First-principles data

1. Br$_{10}$O$_{4}$Pb$_{9}$ [P4/n, #85], (110) face, outermost layer half a plane of PbBr, subsurface Br, from the bulk band edges: HSE ionization potential 7.06 eV
2. C$_{8}$H$_{10}$BaN$_{2}$O$_{7}$ [C2/c, #15], (11$\bar{1}$) face, outermost layer H$_{2}$O (out of CH$_{4}$O$_{2}$N), subsurface CH, C (out of CO), O (out of CO), H, BaCO, CH$_{2}$ON (out of CH$_{4}$O$_{2}$N) and CON, from the bulk band edges: r²SCAN+rVV10 ionization potential 6.13 eV